With sX-LDA, we obtain for a (0001)-oriented surface of LaMg$_{3}$ in P6$_{3}$/mmc (10.5 Å thick layer) an electron work function of 3.39 eV.
With HSE06, we obtain for a (10$\bar{1}$0)-oriented surface of Al$_{3}$CuPd$_{2}$La$_{3}$ in P$\bar{6}$2m (12.5 Å thick layer) an electron work function of 2.41 eV.
With LDA, we obtain for a (110)-oriented surface of Ni$_{5}$Si$_{2}$ in Cccm (10.0 Å thick layer) an electron work function of 4.95 eV.
Calculations on a (100)-oriented surface of CoIr$_{2}$ in C2/m (18.6 Å thick layer) with BLYP yield an electron work function of 4.54 eV.
With HISS, we obtain for a (010)-oriented surface of GeSi$_{3}$C$_{3}$Sn in Amm2 (17.2 Å thick layer) an electron work function of 5.11 eV.
Calculations on a (11$\bar{2}$0)-oriented surface of Ni$_{2}$ScLaSi$_{2}$ in P$\bar{3}$m1 (8.2 Å thick layer) with HISS yield an electron work function of 3.88 eV.
Calculations on the (10-10) surface of In2GaAs2Sb in P-3m1 (10.2 Å film) with r²SCAN yield an electron work function of 4.10 eV.
Calculations on a (11$\bar{2}$0)-oriented surface of VCaGe$_{3}$ in P6$_{3}$/mmc (9.2 Å thick layer) with PBEsol yield an electron work function of 4.42 eV.
Calculations on the (100) surface of WNiAl in Cmmm (8.1 Å film) with HISS+SOC yield an electron work function of 4.56 eV.
With HSE06, we obtain for the (11-20) surface of Hf2ZnC in R-3m (8.1 Å film) an electron work function of 3.23 eV.
Calculations on the (010) surface of TiAl5 in C2/m (8.5 Å film) with rev-vdW-DF2 yield an electron work function of 4.06 eV.
With r²SCAN, we obtain for a (11$\bar{2}$0)-oriented surface of Ti$_{4}$CP$_{2}$N in P$\bar{3}$m1 (7.8 Å thick layer) an electron work function of 4.11 eV.
With r²SCAN, we obtain for a (110)-oriented surface of In$_{2}$Mg$_{4}$N in I4$_{1}$/amd (4.6 Å thick layer) an electron work function of 3.75 eV.
With PBEsol, we obtain for the (110) surface of PtNi4 in I4/m (8.0 Å film) an electron work function of 4.52 eV.
With r2SCAN+SOC, we obtain for a (010)-oriented surface of Bi$_{3}$Y$_{6}$TeSe$_{2}$ in C2/m (6.4 Å thick layer) an electron work function of 3.22 eV.
With PBEsol, we obtain for a slab model of the (001) surface of Ir$_{2}$O$_{2}$F$_{3}$ (approximately 11 Å thick, indexed in the unit cell of the ordered structure) an electron work function of 6.26 eV.